Calculated properties

With r2SCAN, we obtain for Li2NaAuO [#123] a hole conductivity effective mass (directional harmonic mean) of 0.414 m0.
With r2SCAN+D3(BJ), we obtain for CsRbLa2O4 [#187] a hole conductivity effective mass (directional harmonic mean) of 1.612 m0.
With TASK, we obtain for RbCuTe [#187] a hole conductivity effective mass (directional harmonic mean) of 0.293 m0.
Calculations on KRbSe [F-43m] with BEEF-vdW (remark: doubtful) yield a hole conductivity effective mass (directional harmonic mean) of 2.992 m0.
With mBEEF, we obtain for RbLiPdF6 [P312] (remark: doubtful) a hole conductivity effective mass (directional harmonic mean) of 7.164 m0.
With PBEsol, we obtain for Be3Zn2S5 [#160] a hole conductivity effective mass (directional harmonic mean) of 0.556 m0.
With r2SCAN, we obtain for Ba2P2O7 [#12] (remark: doubtful) a hole conductivity effective mass (directional harmonic mean) of 2.892 m0.
Calculations on InGaAlN3 [#156] with N12 (remark: doubtful) yield a hole conductivity effective mass (directional harmonic mean) of 0.471 m0.
With PBEsol, we obtain for Sr2PdPtH8 [#12] a hole conductivity effective mass (directional harmonic mean) of 0.544 m0, a Voigt–Reuss–Hill shear modulus of 19.06 GPa, a modulus of elasticity (Hill average) of 49.62 GPa, an isotropic Poisson ratio (VRH) of 0.302 and a polycrystalline longitudinal sound velocity of 3.441 km s⁻¹.
Calculations on Fr2CsH3 [#139] with PBEsol yield a hole conductivity effective mass (directional harmonic mean) of 0.527 m0, a Voigt–Reuss–Hill shear modulus of 7.55 GPa, a modulus of elasticity (Hill average) of 18.07 GPa, an elastic stiffness c11 of 19.40 GPa and an elastic stiffness c12 of 8.67 GPa.
Calculations on Pb2Cd2SeTe3 [#6] with PBEsol yield a hole conductivity effective mass (directional harmonic mean) of 0.659 m0, a Voigt–Reuss–Hill shear modulus of 12.34 GPa, a modulus of elasticity (Hill average) of 33.13 GPa, an isotropic Poisson ratio (VRH) of 0.342, a polycrystalline longitudinal sound velocity of 2.744 km s⁻¹ and a polycrystalline shear wave velocity of 1.344 km s⁻¹.
With rev-vdW-DF2, we obtain for CaHgI2 [#166] a hole conductivity effective mass (directional harmonic mean) of 0.604 m0, a Voigt–Reuss–Hill shear modulus of 5.90 GPa, a modulus of elasticity (Hill average) of 14.65 GPa, an elastic stiffness c11 of 23.83 GPa and an elastic stiffness c12 of 5.62 GPa.